Compound; Symmetry; System; Method; Remark; Relative energy vs. the Cm ordering with 71% heteroatomic pairs [meV atom⁻¹]
InGaAlSb3; #8; Cm order with 57% unlike pairs; LAK; doubtful: it includes the strain energy of another functional's geometry; 6.197